## rhombohedral ScLa$_3$O$_6$ (R-3, rhombohedral), V$_{\mathrm{O}}^{0}$ defect (next to 1 Sc), 40-atom supercell
HSE06 results
theoretical widest gap near the Fermi level: 3.803 eV
theoretical gap between filled and empty levels: 1.577 eV

## tetragonal HgCu$_2$O$_4$ (I4$_1$/a, tetragonal), Ag$_{\mathrm{Hg}}$ defect, 1 out of 4
HSE06 results
theoretical widest gap near the Fermi level: 0.886 eV
theoretical gap between filled and empty levels: 0.886 eV
net spin moment of the cell: 1 μB
largest spin moment on one atom: 0.493 μB

## tetragonal Ga$_2$CaSiN$_4$ (I-42m, tetragonal), V$_{\mathrm{Si}}^{0}$ defect, 32-atom supercell
r2SCAN+rVV10 results
remark: doubtful
theoretical widest gap near the Fermi level: 0.385 eV

## Ga2TeS (Cm)
HSE06+D3(BJ) results
theoretical widest gap near the Fermi level: 1.877 eV
theoretical gap between filled and empty levels: 1.877 eV

## rhombohedral ZrPbSc$_2$O$_6$ (R3, rhombohedral), Hf$_{\mathrm{Sc}}$ defect (site 2 of 2), 1 out of 8
HSE06 results
remark: doubtful: the moment doesn't fit the electron count, so bands are partly filled on this k-mesh
theoretical widest gap near the Fermi level: 3.957 eV
theoretical gap between filled and empty levels: 0.000 eV
net spin moment of the cell: 0.750 μB
largest spin moment on one atom: 0.078 μB

## rhombohedral NbRb$_3$Se$_3$Te (R3m, rhombohedral), Rb$_{\mathrm{i}}^{0}$ defect, 32-atom supercell
DD-RSH-CAM results
theoretical widest gap near the Fermi level: 1.687 eV
theoretical gap between filled and empty levels: 1.247 eV
net spin moment of the cell: 1 μB
largest spin moment on one atom: 0.650 μB

## monoclinic Cs$_2$SiS$_3$ (C2/m, monoclinic), V$_{\mathrm{Si}}^{0}$ defect, 36-atom supercell
HSE06 results
theoretical widest gap near the Fermi level: 1.769 eV
theoretical gap between filled and empty levels: 1.471 eV
net spin moment of the cell: 2 μB
largest spin moment on one atom: 0.514 μB

## trigonal MgBaAsH (P3m1, trigonal), Ge$_{\mathrm{As}}$ defect, 1 out of 9
HSE06 results
remark: doubtful
theoretical widest gap near the Fermi level: 1.025 eV